Calculated properties

compound  symmetry  system  theory  local spin population from Voronoi analysis [electrons]
4H-SiC  P6₃mc, hexagonal  Si vacancy defect complexed with vanadium replacing Si, 4H polytype, charge -1, spin 1, on the hexagonal site of Si and the quasi-cubic site of Si, about Cs symmetry, nucleus: Si with 4 C at 1.84 to 1.90 Å, 1.84 Å from the atom with the most spin, mean of 2 alike  DD-PBE0 on HSE06 geometries  0.012
m-HfO₂  -  Lu replacing Hf complexed with C replacing O, charge +2, spin 1/2, on the O site with 3 Hf at a mean 2.08 Å, about C1 symmetry, nucleus: Hf with 6 O at 2.03 to 2.28 Å and 1 C at 2.50 Å, 2.5 Å from the atom with the most spin  r2SCAN on HSE06 geometries  0.051